Calculations on orthorhombic HfWO5 (space group Pmc21, orthorhombic) with PET-OMat-S (machine-learned potential) yield a bulk modulus of 46 GPa.
Calculations on L12 LuAl3 (space group Pm-3m, cubic) (keeping the LuGa3 lattice) with PBEsol yield a bulk modulus of 88 GPa.
Calculations on Mg2Hg2TeSe3 (space group R3m) with PBEsol yield a bulk modulus of 45 GPa.
Calculations on CsCl-type IrAl with PBE yield a bulk modulus of 232 GPa.
Calculations on monoclinic CoPt2Cu (space group P2/m, monoclinic) with MACE-MPA-0 (machine-learned potential) yield a bulk modulus of 212 GPa.
Calculations on NbCo2Ni (space group Pmm2) with PET-OMat-S (machine-learned potential) yield a bulk modulus of 179 GPa.
Calculations on orthorhombic Co2NiAg (space group Pmm2, orthorhombic) with MACE-MPA-0 (machine-learned potential) yield a bulk modulus of 147 GPa.
With SevenNet-l3i5 (machine-learned potential), we obtain for rhombohedral GeSb2O6 (space group R3, rhombohedral) a bulk modulus of 63 GPa.
Calculations on tetragonal Li2Mg3As2S (space group P4/mmm, tetragonal) with PET-OMAD-S (machine-learned potential) yield a bulk modulus of 54 GPa.
Calculations on β-LiAg (space group Pm-3m, cubic) with PET-OMAD-S (machine-learned potential) yield a bulk modulus of 48 GPa.
Calculations on orthorhombic ordered Si0.5Ge0.5 (space group Pmc21, orthorhombic) with MACE-MPA-0 (machine-learned potential) yield a bulk modulus of 78 GPa.
Calculations on orthorhombic Fe2CoPt (space group Cmcm, orthorhombic) with PET-OMat-S (machine-learned potential) yield a bulk modulus of 165 GPa.
With MACE-MPA-0 (machine-learned potential), we obtain for cubic Sr2RuFeO6 (space group Fm-3m, cubic) a bulk modulus of 164 GPa.
When K (Im-3m) is measured, the bulk modulus is 3.1 GPa (bcc, 298 K). Calculations on K (space group Im-3m) with AM05 yield a bulk modulus of 7 GPa.
Calculations on tetragonal ReTcO6 (space group P4/mmm, tetragonal) with PET-OMat-S (machine-learned potential) yield a bulk modulus of 222 GPa.
With SevenNet-l3i5 (machine-learned potential), we obtain for trigonal CuZnO2 (space group P3m1, trigonal) a bulk modulus of 124 GPa.
In the lab, ZrN (Fm-3m) shows a bulk modulus of 248 GPa. With rSCAN, we obtain for rock-salt ZrN (space group Fm-3m) a bulk modulus of 266 GPa.
Calculations on rhombohedral Co3PtSi4 (space group R3, rhombohedral) with PET-OMat-S (machine-learned potential) yield a bulk modulus of 206 GPa.
With PBEsol, we obtain for hexagonal ThNi2H2 (space group P6/mmm, hexagonal) a bulk modulus of 149 GPa.
Calculations on Al4P2AsSb (space group Pmm2) with LDA yield a bulk modulus of 75 GPa.
Calculations on InGaNAs (space group R3m) with PET-OMat-S (machine-learned potential) yield a bulk modulus of 66 GPa.
With r2SCAN, we obtain for half-Heusler ScPtSb a bulk modulus of 124 GPa.
Calculations on monoclinic HfSiO4 (space group P2, monoclinic) with SevenNet-l3i5+D3(BJ) (machine-learned potential) yield a bulk modulus of 35 GPa.
With LDA, we obtain for cubic Sn5C3 (space group P-43m, cubic) a bulk modulus of 99 GPa.
As measured, MgO (Fm-3m) has a bulk modulus of 163 GPa (periclase). With PBE+U, we obtain for MgO a bulk modulus of 151 GPa.
With SevenNet-l3i5+D3(BJ) (machine-learned potential), we obtain for In2GaAlO6 (space group Cm) a bulk modulus of 162 GPa.
With PET-OMat-S (machine-learned potential), we obtain for tetragonal TaTiC2 (space group P4/mmm, tetragonal) a bulk modulus of 281 GPa.
Calculations on trigonal ordered Hg0.25Cd0.75S0.5Se0.5 (space group P3m1, trigonal) with MACE-MPA-0 (machine-learned potential) yield a bulk modulus of 43 GPa.
Calculations on WMoSe2Te2 (space group P-6m2) with PET-OMat-S+D3(BJ) (machine-learned potential) yield a bulk modulus of 55 GPa.
With SevenNet-l3i5 (machine-learned potential), we obtain for AuCuSn8 (space group C222) a bulk modulus of 48 GPa.
With PBE, we obtain for rhombohedral Li2TaAsO6 (space group R3, rhombohedral) a bulk modulus of 150 GPa.
Calculations on triclinic Y5Al3O12 (space group P-1, triclinic) with MACE-MPA-0 (machine-learned potential) yield a bulk modulus of 168 GPa.